Within LAK on r2SCAN geometries, a Zn atom (neighbours O at 2.03, 2.03, 2.05, 2.06 and 2.11 Å; nearest metal Ga at 2.77 Å; 2.63 Å from the defect) at interstitial H (charge +1; as a hydroxyl; nearest metals Ga at 2.4 Å, Zn at 2.5 Å, Zn at 2.6 Å, Ga at 2.7 Å and Ga at 3.0 Å) in amorphous Ga-Zn oxide (Ga:Zn = 2:1) (remark: such values missed their lab check; a learned potential made the glass; includes a lasting rearrangement of the glass) is found to have a ⁶⁷Zn quadrupole coupling C_Q (eQV_zz/h) of 21.9 MHz and a quadrupole asymmetry parameter η of 0.31.

Within optB86b-vdW on r2SCAN geometries, Na incorporated on the Nb sublattice (Na_Nb) in NbAl3 (niobium trialuminide) [I4/mmm] (remark: not checked against measurements) is found to have a heat of solution of sodium (references: bulk Na and bulk Nb) of 2.99 eV.

A C atom (in CH3; bonded to 3 H, and to Al of the surface) of reacted SiMe3(NHSiMe3) (split into C5H16NSi2 (on Al and N) and CH3 (on Al)) on bare AlN(10-10) (coverage 0.59 per nm²) was studied in r2SCAN on r2SCAN+rVV10 geometries (remark: other products may be lower), where its Q_Bader of C (ground state) equals -0.72 e, its QTAIM charge of C in the presence of the core hole, including the hole's charge equals -1.38 e and its number of electrons gained by the adsorbate on core-hole formation from Bader analysis, which overestimates the charge transfer equals 0.18.

Within rev-vdW-DF2, Ru(Me-amd)2(CO)2 adsorbed on Al-terminated RuAl(100) precovered with 1.9 Me-amd per nm² (1.61 nm² cell, Me-amd: N,N'-dimethylacetamidinate) is found to have a longest Ru-C bond length in the adsorbate of 1.98 Å and a longest C-O bond length in the adsorbate of 1.28 Å.

a single aluminum atom on the (0001) face of hafnium was studied in transition-state theory on r2SCAN+rVV10 with PBEsol's prefactor (remark: this method missed its lab check on barriers; the slab's magnetism may be an artefact), where its single-path hopping rate in the most favorable direction at 25 °C equals 4.5e+08 s⁻¹, its single-path hopping rate in the most favorable direction at 100 °C equals 2.9e+09 s⁻¹, its single-path hopping rate in the most favorable direction at 250 °C equals 2.4e+10 s⁻¹ and its single-path hopping rate in the most favorable direction at 400 °C equals 7.7e+10 s⁻¹.

A Zn atom (bonded to 4 O and 1 H; to 4 O without the defect; 1.89 Å from the defect) at an O vacancy with one H 2.1 Å away (charge -1; as H on metal; the missing O was bonded to 1 Ga and 2 Zn; the metals nearest to the vacant site are Ga at 1.5 Å, Zn at 1.6 Å, Zn at 1.9 Å, Ga at 3.3 Å and Zn at 3.4 Å) in amorphous In-Ga-Zn oxide (In:Ga:Zn = 1:1:4) was studied in HSE06 on r2SCAN geometries (remark: such values missed their lab check; a learned potential made the glass; it may ionize in a larger cell; metals trap two of the electrons, and in HSE06 such forms are almost never as stable as charge +1), where its ⁶⁷Zn quadrupole coupling C_Q (eQV_zz/h) equals 18.4 MHz.

Within HSE06, the V_O + 2F defect close to the Al2O3/Al0.25Ga0.75N(0001) interface (Al2O3/Al0.25Ga0.75N interface #1 (Ga-polar, (0001)), 0.8 Å on the amorphous Al2O3 side) (remark: one site in one model) is found to have a total spin magnetization in charge state 0 of 0.00 Bohr magnetons.

Within r2SCAN+rVV10, a C atom (in C13H17O4Zr; bonded to 3 C and Zr) of the adsorbed product of the step O-Zr(MeCp)2(OMe)* + O3 → O-Zr(MeCp)(OMe)(MeCpO3)* (earlier: Zr(MeCp)2Me(OMe) binds at O-H and loses Me as CH4) on α-cristobalite SiO2(101) with 4.9 single silanols per nm² (coverage 0.61 per nm²) (remark: the product may have lower forms) is found to have a d_min(C–C) of 1.42 Å, a d_max(C–C) of 1.50 Å, a C–Zr bond length of 2.50 Å and a height above the topmost non-hydrogen atom of the adsorbate-free surface of 2.9 Å.

[Hf(C6H12NO3)(OH)(H2O)2] in water (capped octahedral, singlet, ligand bound by 3 alcohol O and 1 amine N; ligand, in any protonation state: triethanolamine) was studied in B3LYP-D4/C-PCM with 12 explicit outer waters, where its mean bond length from Hf to the ligand's alcohol O equals 2.078 Å, its average Hf–N(amine) bond length equals 2.486 Å, its average Hf–OH bond length equals 2.145 Å, its mean Hf–O(aqua) distance equals 2.312 Å, its number of hydrogen bonds donated to outer-sphere water molecules equals 4 and its number of H-bonds accepted from outer-shell waters equals 8.

Within r2SCAN+rVV10 on rescaled r2SCAN geometries, migration of the Br interstitial in Ni3Al (trinickel aluminide) [Pm-3m] (along the migration path, Br displaces a host Ni atom and occupies its site) (remark: not checked against measurements; run without spin, though r2SCAN would give the crystal moments; the small cell strains the interstitial, raising its energy; the small cell strains the saddle, raising its energy) is found to have a migration barrier for 3D diffusion without ZPE correction of 0.79 eV and a migration energy Em for three-dimensional diffusion including r2SCAN ZPE of 0.77 eV.

Within r²SCAN, an O vacancy near the interface of SiO2 on GaN(1-100) (0.7 Å into the amorphous SiO2 from interface 1, at a site bonded to 1 Ga + 1 Si, Fermi level at the VBM of GaN, against O2 molecules) (remark: one site in one model; not checked against measurements) is found to have a defect formation energy in charge state +2 of 3.71 eV, a defect formation energy in charge state +1 of 3.46 eV and a defect formation energy in charge state 0 of 4.12 eV.

An O atom (bonded to 1 In and 2 Ga; 3.50 Å from the defect) at interstitial H (charge +1; as a hydroxyl; nearest metals Ga at 2.4 Å, Ga at 2.7 Å, In at 2.8 Å, In at 2.8 Å and In at 2.8 Å) in amorphous In-Ga-O with In:Ga = 1:1 was studied in LAK on r2SCAN geometries (remark: such values missed their lab check; a learned potential made the glass), where its C_Q(¹⁷O) equals 4.80 MHz.

Within PBEsol, Ta replacing Al at the (211) twin in θ CuAl2 (Γ = 1/0.74 atoms/nm²) (remark: not checked against measurements) is found to have a Rice-Wang change in work of separation per solute atom, solute at its most stable site on either fracture surface (negative if embrittling) of 0.60 eV.

Within rev-vdW-DF2//r2SCAN+rVV10, the etch step CF4(g) → CF3 (on 1 Mg and 1 O) + F (on 1 Mg), with the surface's Mg-O parted (CF4 breaking its C-F bond) on bare (100) surface of MgO (1.41 nm² surface cell) (remark: not checked against measurements; a lower path may exist) is found to have an energy barrier from the adsorbed reactants to the transition state of 2.11 eV, an E(TS) − E(separated reactants) of 1.93 eV, a reverse barrier height of 2.40 eV and an overall Ea (max. rise from any state to a later state) of 2.11 eV.

Within PBEsol ΔSCF on HSE06 geometries, a Si atom (bonded to 3 O at 1.62 to 1.65 Å and 1 Si at 2.58 Å; 1.3 Å from the defect's centre; 1.2 Å into the amorphous SiO2 from the interface) at an O vacancy (charge 0; 0.7 Å into the amorphous SiO2 from the interface) in a stack of SiO2 on the (001) surface of Si0.5Ge0.5 constrained in plane to the silicon lattice (remark: atoms' shifts narrowly missed their lab check; one small model of the interface; the alloy is an ordered stand-in; the frozen core made Si's shifts 12% too large in test molecules) is found to have a ΔBE (Si 2p, same atom, with defect minus without) of -0.95 eV, an initial-state term of ΔEB(Si 2p) relative to the same atom in the defect-free model of 0.01 eV and a ΔEB^final(Si 2p), screening term only, vs. the same atom without the defect of -0.96 eV.

Within HSE06, Al on C's site next to O on C's site in C [Fd-3m] (charge -2, spin 1/2, about C1 symmetry, nucleus: Al with 1 O at 1.64 Å and 4 C at 1.81 to 2.21 Å, part of the defect, 2.5 Å from the atom with the most spin) (remark: the isotropic part lacks core polarization) is found to have a ²⁷Al isotropic hyperfine coupling constant of -8.15 MHz and a b(²⁷Al) = (A∥ − A_iso)/2 of 1.50 MHz.

Sn-substituted InN (P63mc, In-site dopant fraction 1.39%, dopant density 4.5×10²⁰ cm⁻³) (neutral dopants in a periodic supercell, undoped r2SCAN lattice parameters) was studied in r²SCAN (remark: the same calculation in HSE06 missed its lab check), where its spin-orbit correction to the optical effective mass m*_opt in a rigid-band model of the pristine host at equal electron density equals 0.0 %.

Within transition-state theory on rev-vdW-DF2//r2SCAN+rVV10, the reaction SiCl4(g) → SiCl3* + Cl* (dissociative adsorption) at neighbouring atoms of two dimers in one row (bare Si and bare Si) on otherwise hydrogen-terminated Si(001) 2x1 surface (2.36 nm² surface cell) (remark: r2SCAN+rVV10 missed its lab check on barriers) is found to have a lg(k/s⁻¹), adsorbed state → TS, at 800 °C of 11.4 and a lg(k/s⁻¹), adsorbed state → TS, at 1000 °C of 11.5.

Within r2SCAN with semicore states, a Zn atom (bonded to 4 O at 1.94 to 2.15 Å) in In-Ga-Zn oxide (amorphous, 5:1:6 metal atomic ratio) (non-defective cell, melt-quench realization 5) (remark: such values missed their lab check; a learned potential made the glass) is found to have a ⁶⁷Zn quadrupole coupling C_Q (eQV_zz/h) of 23.3 MHz.

Within transition-state theory on r2SCAN+rVV10, the Al monomer at an A step (square microfacet) on Zn(0001) (remark: this method missed its lab check on barriers; the search for paths was incomplete; the adatom is metastable, as it's lower once it enters or rearranges the surface; a saddle lies slightly off the traced path) is found to have a downhill hop rate across the step edge, per path, 25 °C of 9.9e+09 s⁻¹, a downhill hop rate across the step edge, per path, 100 °C of 2.9e+10 s⁻¹ and a downhill hop rate across the step edge, per path, 250 °C of 9.7e+10 s⁻¹.

Within optB88-vdW//rev-vdW-DF2, the reaction PtCl2(CO)2* + H* → PtCl(CO)2* + HCl* on Si-terminated PtSi(011) (axes b < a < c) precovered with 2.5 H per nm² (1.58 nm² cell) (remark: the same calculation in rev-vdW-DF2 missed its lab check on clean surfaces' barriers; a pose with a barely broken bond is lower; an adsorbed state may be short-lived; it may split as it lands; the barrier may be too high, as the path starts above the reactants' lowest state) is found to have a transition-state energy relative to the separately adsorbed reactants of 1.04 eV.

A Si atom (bonded to 2 Ge at 2.39 Å and 1 Si at 2.48 Å; 2.0 Å from the defect's centre; 4.9 Å into the Si0.5Ge0.5 from the interface) at a Si vacancy (charge 0; 3.5 Å into the Si0.5Ge0.5 from the interface) in a stack of pseudomorphic Si0.5Ge0.5 on Si(001) was studied in r2SCAN ΔSCF on HSE06 geometries (remark: atoms' shifts narrowly missed their lab check; one small model of the interface; the frozen core made Si's shifts 12% too large in test molecules), where its ΔBE(Si 2p) vs. the interior average of defect-free Si0.5Ge0.5 equals 0.01 eV.

Ti on Hf's site next to a vacancy of Hf in HfSiO4 [I41/amd] (charge -1, spin 1/2, about C1 symmetry, nucleus: O with 1 Si at 1.69 Å and 1 Hf at 2.36 Å, with the most spin) was studied in HSE06 (remark: this charge is never the stable one), where its isotropic hyperfine interaction with the oxygen-17 nucleus equals -42.5 MHz, its ¹⁷O anisotropic hfi parameter (A∥ − a)/2 equals -130 MHz, its e²qQ/h for ¹⁷O equals -14.6 MHz, its η equals 0.37, its Voronoi atomic spin population ρ equals 0.874 electrons and its s-projected spin magnetization within the atom's PAW sphere equals 0.012 electrons.

An O atom (bonded to 1 Ga and 2 Zn; 3.10 Å from the defect) at an O vacancy (charge 0; the missing O was bonded to 1 Ga and 3 Zn; nearest metals Zn at 1.4 Å, Ga at 1.7 Å, Zn at 1.9 Å, Zn at 2.4 Å and Zn at 3.4 Å) in amorphous Ga-Zn-O with Ga:Zn = 1:2 was studied in r²SCAN (remark: such values missed their lab check; a learned potential made the glass), where its C_Q(¹⁷O) equals 4.57 MHz and its quadrupole asymmetry parameter η equals 0.19.